[transition-state theory on r2SCAN+rVV10 (no better than guessing on published processes)] bare Cu(111) vs. methylated a-SiO2 as a SiOCH model (2.8 nm⁻² Si-CH3, 1.4 nm⁻² OH), initial uptake of tricarbonyl(2,3-dimethylbutadiene)ruthenium after the inhibitor acetylacetone (enol) (100 Pa; a full layer wherever it stays), partial pressure of the precursor: 10 Pa (remark: this method missed its lab check on sticking probabilities; first steps on ideal surfaces, not a film's selectivity; one patch of a glass that a learned potential made; the limits are for a further step that takes 1 s or no time; the slab may have a lower form; this approach missed its lab check on selectivity; uptake on Cu(111) may be too high; uptake on SiOCH may be too low): lower bound on the orders of magnitude by which uptake is faster on Cu(111) than on SiOCH at 150 °C = -9.8, lower bound on the orders of magnitude by which uptake is faster on Cu(111) than on SiOCH at 250 °C = -10.6, lower bound on the orders of magnitude by which uptake is faster on Cu(111) than on SiOCH at 350 °C = -9.4, orders of magnitude by which uptake on Cu(111) is faster than on SiOCH at 150 °C, upper limit = 1.6, orders of magnitude by which uptake on Cu(111) is faster than on SiOCH at 250 °C, upper limit = 2.7, orders of magnitude by which uptake on Cu(111) is faster than on SiOCH at 350 °C, upper limit = 3.4